DFT (PBEsol) run on AgAl7 [R-3m], (11-20) surface, 4.3 Å film finished: vacuum work function = 4.27 eV
DFT (r2SCAN) run on orthorhombic MoPt2 [Immm], (1 1 0) facet, 13.5 Å slab finished: γ_surf = 2.08 J m-2
hybrid DFT (HSE06) run on orthorhombic ordered CdS0.25Se0.75 [Pmn2_1], Te incorporated on the Se sublattice (site 1 of 2), 1 out of 12 finished: theoretical largest energy gap near the Fermi level = 1.658 eV, theoretical ε(lowest unoccupied) − ε(highest occupied) = 1.658 eV
DFT (PBEsol) run on Ru4RhAl5, (110) film, ≈9-Å-thick layer, film plane {310} in the underlying cubic frame, outermost Al exchanged for In finished: DOS within ~0.2 eV of EF = 0.863 states/eV per atom
DFT (r2SCAN) run on body-centered tetragonal Sn [I4/mmm], (1 0 1) facet, 7.7 Å slab finished: γ_surf = 0.32 J m-2 [experiment: Sn (I41/amd): mean surface energy 0.68 J/m² (at the melting point)]
PBEsol+DMFT run on rhombohedral Ti2InS [R-3m], Br incorporated on the S sublattice, x_Br = 14.3% finished: largest paramagnetic-state d-shell local moment at long times = 0.287 μ_B, instantaneous d-shell moment (maximum over sites) = 1.713 μ_B
DFT (PBEsol) run on Co2PtNi2, (10-11) film, about 9 Å thick (on the ordered crystal's own axes) finished: vacuum work function = 4.92 eV
OFR2 run on rhombohedral Ag5In [R32] finished: DOS within ~0.4 eV of EF = 0.288 states/eV per atom
DFT (r2SCAN) run on Zr8N2O [C2/m] finished: V/N = 17.5 Å³ per atom
DFT (PBEsol) run on Y3Ir [Pnma], (010) surface, 4.6 Å film finished: DOS within ~0.2 eV of EF = 0.693 states/eV per atom
DFT (PBEsol) run on NdNi2B2C [I4/mmm] finished: DOS within ~0.4 eV of EF = 1.273 states/eV per atom, spin polarization near the Fermi level = 71.04 %, largest local magnetic moment (spin contribution) = 2.944 μ_B
vdW-DF-cx run on tetragonal SrRuGe3 [I4mm] finished: DOS within ~0.2 eV of EF = 0.566 states/eV per atom
DFT (r2SCAN) run on Cu2SiS3 [Fdd2], Te substituting for S (site 3 of 3), 1 in 12 finished: energy of substitution = 1.16 eV
optB88-vdW run on orthorhombic ordered HgSe0.5Te0.5 [Pmn2_1], (1 1 0) facet, 8.0 Å slab finished: electron affinity = 4.13 eV
hybrid DFT (HSE06) run on Ti2PtPd [Cmmm], Au substituting for Pd, 1 in 8 finished: DOS within ~0.4 eV of EF = 0.831 states/eV per atom
DFT (r2SCAN) run on monoclinic KAlS2 [C2/c], neutral K-site vacancy, 32 atoms per supercell finished: mean radial shift ⟨Δr⟩ of the defect's first neighbours (negative if inward) = 0.108 Å, maximum atomic displacement in the host lattice = 0.385 Å
r²SCAN+D3(BJ) run on monoclinic RhPoBr [C2/m], sheet, 1L finished: formation energy = -0.42 eV per atom
HSE12s run on monoclinic Zr2TiSnTe8 [P2/m] finished: DOS within ~0.4 eV of EF = 0.314 states/eV per atom
DFT (PBEsol) run on rhombohedral Ti3Mo2 [R-3m], (0001) facet, 13.7 Å slab finished: vacuum work function = 3.73 eV
DFT (r2SCAN) run on monoclinic RhAu2Bi4 [C2/m] finished: lattice parameter a = 10.60 Å, b = 8.809 Å, c-axis lattice parameter = 9.118 Å
r²SCAN+D3(BJ) run on monoclinic PtSTe [Cm] finished: V/N = 22.9 Å³ per atom
PBEsol+D3(BJ) run on tetragonal CsRbCuAuCl6 [I-4m2] finished: V/N = 24.7 Å³ per atom
PET-OMAD-S (machine-learned potential) run on tetragonal Pt4Ag [I4/m] finished: formation energy = 0.04 eV per atom
r²SCAN+SOC run on rhombohedral ordered InTe0.5S0.5 [R3m], sheet, 1L (remark: doubtful) finished: ionization potential = 5.59 eV
r²SCAN+SOC run on monoclinic Ge2Si3C2 [Cm] finished: DOS within ~0.4 eV of EF = 0.131 states/eV per atom
vdW-DF-C09 run on tetragonal KMnTe2 [I-4m2], (1 0 0) facet, 6.4 Å slab finished: DOS within ~0.2 eV of EF = 0.497 states/eV per atom, largest local magnetic moment (spin contribution) = 4.439 μ_B
vdW-DF2 run on monoclinic WO3 [P21/c] finished: theoretical largest energy gap near the Fermi level = 1.593 eV, theoretical ε(lowest unoccupied) − ε(highest occupied) = 1.593 eV [experiment: band gap 2.8 eV (n-type)]
DFT (PBEsol) run on tetragonal MnNi3 [I4/mmm], neutral Ni antisite on the Mn site, in the manganese-rich limit, using a cell of 32 atoms (remark: not the ground state) finished: defect formation energy = 0.22 eV
HISS run on tetragonal Y2Ni3IrGe4 [P-4m2] finished: DOS within ~0.4 eV of EF = 0.309 states/eV per atom
DFT (r2SCAN) run on orthorhombic Ta4VRe6Si [Amm2] finished: formation energy = -0.39 eV per atom
DFT (PBEsol) run on wurtzite AlSb finished: bulk modulus B = 54 GPa [experiment: AlSb (sphalerite, F-43m): bulk modulus 59.3 GPa (300 K, from elastic constants, ultrasonic wave propagation)]
SevenNet-0 (machine-learned potential) run on orthorhombic Hf2Ti2Mn3Ir [Pmmm] finished: V/N = 15.0 Å³ per atom